First-principles data

NbB2 on ZnO(0001) | r²SCAN | interfacial energy -0.95 J/m²
AlN(0001̄)/Ni₂Si interface | r²SCAN | interfacial energy 2.49 J/m²
GaN(0001)/ZrOs₂ interface | r²SCAN | interfacial energy 0.81 J/m²
Cr3Si on Si(110), with segregated Te | r²SCAN | interfacial energy 1.88 J/m²
Ga₂AsP(110)/Er interface | r²SCAN | interfacial energy -2.57 J/m²
SiGe(001)/CaGe interface | r²SCAN | interfacial energy 0.65 J/m²
AlGaAs₂(001)/VNi₂Ga interface | r²SCAN | interfacial energy 0.50 J/m²
3C-SiC(001)/Sr₅Ge₃ interface | r²SCAN | interfacial energy 1.58 J/m²
GaN(0001̄)/Pd₂Ge interface | r²SCAN | interfacial energy 1.84 J/m²
Ge(110)/MoB interface | r²SCAN | interfacial energy 1.78 J/m²
GaN(0001̄)/Pd₃Sn interface | r²SCAN | interfacial energy 1.02 J/m²
Ni on α-Ga2O3(0001) | r²SCAN | interfacial energy 2.10 J/m²
GaN(0001̄)/VSi₂ interface | r²SCAN | interfacial energy 2.45 J/m²
ZnO(0001)/Ni₃Si interface | r²SCAN | interfacial energy 1.66 J/m²
α-Ga₂O₃(0001)/Sn₄As₃ interface | r²SCAN | interfacial energy 1.21 J/m²
diamond(110)/YPt₂ interface | r²SCAN | interfacial energy 4.34 J/m²